Calculated properties

| compound | space group | theory | result |
|---|---|---|---|
| AlNbTiC | No. 187 | DFT (r2SCAN) | principal EFG component V_zz at the Ti site 1.85 ×10²¹ V/m²; quadrupole asymmetry parameter for titanium 0.00; magnitude of the Ti quadrupole coupling constant 11.1 MHz; highest ν_NQR(Ti) 2.37 MHz; principal EFG component V_zz at the Nb site 4.68 ×10²¹ V/m²; quadrupole asymmetry parameter for niobium 0.00 |
| C32H28N10O4S2 | No. 2 | r²SCAN+rVV10 | principal EFG component V_zz at the S site 6.08 ×10²¹ V/m²; quadrupole asymmetry parameter for sulfur 0.26; magnitude of the S quadrupole coupling constant 10.2 MHz; highest ν_NQR(S) 5.16 MHz |
| MgAg8Al2 | C2/m | DFT (r2SCAN) | principal EFG component V_zz at the Mg site 0.22 ×10²¹ V/m²; quadrupole asymmetry parameter for magnesium 0.14; magnitude of the Mg quadrupole coupling constant 1.06 MHz; highest ν_NQR(Mg) 0.315 MHz; principal EFG component V_zz at the Al site -0.59 ×10²¹ V/m²; quadrupole asymmetry parameter for aluminum 0.22 |
| Pt3Pd3Zr2 | No. 47 | DFT (r2SCAN) | principal EFG component V_zz at the Zr site -1.61 ×10²¹ V/m²; quadrupole asymmetry parameter for zirconium 0.91; magnitude of the Zr quadrupole coupling constant 6.85 MHz; highest ν_NQR(Zr) 1.84 MHz |
| Pt2NiSe4 | No. 227 | DFT (r2SCAN) | principal EFG component V_zz at the Ni site 0.00 ×10²¹ V/m²; principal EFG component V_zz at the Se site -2.31 ×10²¹ V/m²; quadrupole asymmetry parameter for selenium 0.00 |
| AlGaPt4Sc2 | No. 164 | DFT (r2SCAN) | principal EFG component V_zz at the Sc site -1.89 ×10²¹ V/m²; quadrupole asymmetry parameter for scandium 0.00; magnitude of the Sc quadrupole coupling constant 10.0 MHz; highest ν_NQR(Sc) 2.15 MHz; principal EFG component V_zz at the Ga site 8.94 ×10²¹ V/m²; quadrupole asymmetry parameter for gallium 0.00 |
| AgYTeSe | No. 4 | r²SCAN+rVV10 | principal EFG component V_zz at the Ag site 5.12 ×10²¹ V/m²; quadrupole asymmetry parameter for silver 0.21; principal EFG component V_zz at the Y site 1.43 ×10²¹ V/m²; quadrupole asymmetry parameter for yttrium 0.41; principal EFG component V_zz at the Te site 11.7 ×10²¹ V/m²; quadrupole asymmetry parameter for tellurium 0.79 |
| BiRbPo2 | No. 166 | r²SCAN+rVV10 | principal EFG component V_zz at the Rb site -2.87 ×10²¹ V/m²; quadrupole asymmetry parameter for rubidium 0.00; magnitude of the Rb quadrupole coupling constant 9.26 MHz; highest ν_NQR(Rb) 4.63 MHz; principal EFG component V_zz at the Bi site 0.22 ×10²¹ V/m²; quadrupole asymmetry parameter for bismuth 0.00 |
| YPS4 (yttrium thiophosphate) | No. 142 | DFT (r2SCAN) | principal EFG component V_zz at the P site 0.45 ×10²¹ V/m²; quadrupole asymmetry parameter for phosphorus 0.81 |
| PbAgRb2F6 | No. 225 | DFT (r2SCAN) | principal EFG component V_zz at the Rb site 0.00 ×10²¹ V/m²; principal EFG component V_zz at the Ag site 0.00 ×10²¹ V/m²; principal EFG component V_zz at the Pb site 0.00 ×10²¹ V/m²; principal EFG component V_zz at the F site 9.37 ×10²¹ V/m²; quadrupole asymmetry parameter for fluorine 0.00 |
| C15H17NO2S | P21 | r²SCAN+rVV10 | principal EFG component V_zz at the N site -10.1 ×10²¹ V/m²; quadrupole asymmetry parameter for nitrogen 0.34; magnitude of the N quadrupole coupling constant 4.98 MHz; highest ν_NQR(N) 4.15 MHz; principal EFG component V_zz at the S site 2.92 ×10²¹ V/m²; quadrupole asymmetry parameter for sulfur 0.36 |
| Ag5LiF6 | No. 12 | DFT (r2SCAN) | principal EFG component V_zz at the Li site -0.023 ×10²¹ V/m²; quadrupole asymmetry parameter for lithium 0.02; magnitude of the Li quadrupole coupling constant 0.023 MHz; highest ν_NQR(Li) 0.011 MHz |